Calculated properties

- Mo₃Ti in No. 225, pressurized to 5 GPa: vdW-DF2 density of states within about 0.2 eV of the Fermi level 0.848 states/eV per atom, mean Fermi velocity 5.459 10⁵ m/s